Simulation summary

Ag4SbSe5 in I4/m was studied in r2SCAN meta-GGA, where its D_calc equals 7.24 g/cc, its energy above the convex hull of competing phases equals 27 meV atom⁻¹, its E_coh per atom equals 2.80 eV per atom and its Fermi-level density of states equals 0.49 per eV per atom.

Within r2SCAN+rVV10, La2Mo2O9 in P1 is found to have a D_calc of 5.58 g/cc, an energy above the convex hull of competing phases of 26 meV atom⁻¹ and an E_coh per atom of 6.46 eV per atom.

Na2InAlS4 in I-4 was studied in r2SCAN+rVV10, where its D_calc equals 2.75 g/cc, its energy above the convex hull of competing phases equals 37 meV atom⁻¹ and its E_coh per atom equals 3.85 eV per atom.

monoclinic Bi2Te2O5(TeO3)2 was studied in r2SCAN meta-GGA, where its D_calc equals 6.90 g/cc, its energy above the convex hull of competing phases equals -6 meV atom⁻¹ and its E_coh per atom equals 3.81 eV per atom. In experiments on Bi2Te2O5(TeO3)2 (chekhovichite, P21), the density is 7.005 g/cm³ (from X-ray cell).

Within B3LYP, CaMg7Zn16As16 in C2/m is found to have a D_calc of 5.00 g/cc and an energy above the convex hull of competing phases of 47 meV atom⁻¹.

Within r2SCAN meta-GGA, Ba5Nb4O15 in P-3m1 is found to have a D_calc of 6.24 g/cc, an energy above the convex hull of competing phases of -42 meV atom⁻¹ and an E_coh per atom of 6.48 eV per atom.

Within r2SCAN meta-GGA, Ca3SnSe4 in P4/mmm is found to have a D_calc of 4.34 g/cc, an energy above the convex hull of competing phases of 21 meV atom⁻¹ and an E_coh per atom of 4.29 eV per atom.

Within r2SCAN meta-GGA, LaMg5Zn2 in Immm is found to have a D_calc of 3.56 g/cc, an energy above the convex hull of competing phases of 7 meV atom⁻¹, an E_coh per atom of 2.10 eV per atom and a Fermi-level density of states of 0.41 per eV per atom.

CuC3H6S3I in P-1 was studied in r2SCAN+rVV10, where its D_calc equals 2.67 g/cc, its energy above the convex hull of competing phases equals 90 meV atom⁻¹ and its E_coh per atom equals 3.81 eV per atom.

RbWOBr4 in C2/m was studied in r2SCAN meta-GGA, where its D_calc equals 4.93 g/cc, its energy above the convex hull of competing phases equals 17 meV atom⁻¹ and its E_coh per atom equals 3.77 eV per atom.

Within r2SCAN+U, mullite-type YMn2O5 is found to have a D_calc of 5.28 g/cc and an energy above the convex hull of competing phases of -46 meV atom⁻¹.

Ti3Nb2Ga3 in P6_3/mcm was studied in r2SCAN meta-GGA, where its D_calc equals 6.61 g/cc, its energy above the convex hull of competing phases equals 63 meV atom⁻¹, its E_coh per atom equals 4.85 eV per atom and its Fermi-level density of states equals 0.32 per eV per atom.